Formula  Space group  System  Functional  Remark  A_iso(²⁹Si) [MHz]  Anisotropic ²⁹Si hyperfine constant b (A∥ = a + 2b) [MHz]
diamond cubic Si  Fd-3m  B on Si's site next to interstitial Cr, charge +1, spin 2, about Cs symmetry, nucleus: Si with 4 Si at 2.35 to 2.36 Å, 4.81 Å from the atom with the most spin, mean of 3 alike  PBEsol on HSE06 geometries  the isotropic part lacks core polarization  -5.53  -0.87